Calculated properties

[harmonic transition-state theory on rev-vdW-DF2] reaction Rh(acac)(cod)* → Rh(CH3C(O)CHC(CH2)O)(cod)* + H* on Rh(211) precovered with 7.9 O per nm², 1.78 nm² cell, acac: acetylacetonate, cod: 1,5-cyclooctadiene (remark: this method missed its lab check on clean surfaces' barriers; the surface itself rearranges; may be too fast, as any rise to the separated fragments isn't counted): lg(k_fwd/s⁻¹) at 200 °C = -0.7, lg(k_fwd/s⁻¹) at 300 °C = 1.6, lg(k_fwd/s⁻¹) at 400 °C = 3.3
[harmonic transition-state theory on rev-vdW-DF2] reaction Ir(C2H4)2(acac)* → Ir(C2H4)2* + acac* on Ir(111) precovered with 5.6 NH per nm², 1.61 nm² cell, acac: acetylacetonate (remark: this method missed its lab check on clean surfaces' barriers; the layer has a lower arrangement that the search missed; the search may have missed a lower arrangement of the layer; may be too fast, as any rise to the separated fragments isn't counted): lg(k_fwd/s⁻¹) at 200 °C = 8.9, lg(k_fwd/s⁻¹) at 300 °C = 9.7, lg(k_fwd/s⁻¹) at 400 °C = 10.3, log10 of the reactive sticking coefficient at 300 °C, neglecting site blocking by the layer = -0.1